DFT results

bilayer of α-In2Se3 (fourfold side down) midway between AbBcA BcCaB and AbBcA CaAbC stacking, sites labeled bottom to top, uppercase for anions and lowercase for cations; optB86b-vdW (remark: not checked against measurements; rough, as the gap is nearly or fully closed; a layer's own planes slip at some shifts, so it may keep its form only by symmetry); out-of-plane potential difference (top minus bottom, in vacuum): -1914.2 mV
the gas-phase ion-pair formation e⁻ + TeOBr → TeBr⁺ + O⁻ + e⁻; r2SCAN-D4//ωB97X-D3(BJ) (remark: not checked against measurements); thermochemical threshold at 0 K: 10.90 eV
CN adlayer on Si-terminated NbSi₂(101̄2), 1.53 nm² surface supercell; rev-vdW-DF2; work function at an adsorbate density of 0.7 nm⁻²: 4.97 eV; mean net charge per adsorbate from Bader analysis, coverage 0.7 per nm²: -1.42 e; work function at an adsorbate density of 2.6 nm⁻²: 5.03 eV; mean net charge per adsorbate from Bader analysis, coverage 2.6 per nm²: -1.95 e; work function at an adsorbate density of 3.9 nm⁻²: 5.11 eV; mean net charge per adsorbate from Bader analysis, coverage 3.9 per nm²: -1.99 e
monoclinic HfO₂, S at the O position, O sublattice position coordinated by 3 Hf atoms, mean separation 2.08 Å, total spin magnetization 0 μB (charge state +4), 1 μB (charge state +3), metastable state of the +3 defect; r2SCAN (remark: it has rearranged away from the named sites; the same atoms are lower as another defect; one charge is never the lowest (negative U); the host also self-traps holes; such barriers missed their lab check, and real ones can be far lower); classical h⁺ capture barrier (CCD curve crossing, q_initial = +3): 0.25 eV; Marcus barrier for hole capture in charge state +3: 0.10 eV
trigonal Pt₂Al₃ in P3̄m1, no. 164, randomly distributed Pt vacancies, Pt-site fraction 15%, overall site fraction 6.0/100; r2SCAN on PBEsol geometries; electronic density of states at the Fermi energy, N(EF): 0.19 states/(eV atom)
the reaction Ru(C2H5)Cp(CO)2* → Ru(cyclo[CCHCHCHCH])(C2H5)(CO)2* + H* on Ru(0001) precovered with 5.0 C2H5 per nm², 1.59 nm² cell; optB88-vdW//rev-vdW-DF2 (remark: the same calculation in rev-vdW-DF2 missed its lab check on clean surfaces' barriers; the layer rearranges into a higher form than its reference, and a lower one may exist; the search may have missed a lower arrangement of the layer; it binds differently on the clean surface); change in apparent activation energy relative to the clean surface, both measured from the gas phase: 1.67 eV
gas-phase reaction GeCl4(OH2) → GeCl4 + H2O; ωB97M(2)//PBE0-D3(BJ) (remark: not checked against measurements; a ligand is only loosely held); BDE_298: 5.4 kJ/mol
gas-phase dissociation TiMeF⁺ → TiMe⁺ + F; ωB97M-V//ωB97X-D3(BJ) (remark: not checked against measurements); dissociation energy at 0 K: 5.46 eV